First-principles data

hybrid DFT (HSE06) run on triclinic Sn₈Ge₂S₉Se (space group P1, no. 1) (remark: doubtful: the k-points may have missed a band edge, or a crossing of bands) finished: theoretical maximum bandgap in the neighbourhood of the Fermi energy = 0.232 eV, theoretical energy gap between occupied and unoccupied states = 0.232 eV
hybrid DFT (HSE06) run on (111) cubic Hf₆Al₂N surface (space group Fm3̄m, no. 225), 5.0 Å film (remark: doubtful: it includes the strain energy of another functional's geometry) finished: E_surf = 1.9 J m-2